DFT results

Calculations on an O atom (bonded to 3 In and 1 Zn; 2.50 Å from the defect) at an O vacancy (charge +2; the missing O was bonded to 3 In; nearest metals In at 2.3 Å, In at 2.4 Å, In at 3.0 Å, Ga at 3.5 Å and In at 3.6 Å) in amorphous InGaZnO4 of low density (5.53 g/cm³) with LAK on r2SCAN geometries (remark: such values missed their lab check; a learned potential made the glass; includes a lasting rearrangement of the glass; the sign means little, as η is near 1) yield a ¹⁷O quadrupolar coupling constant C_Q of 1.68 MHz.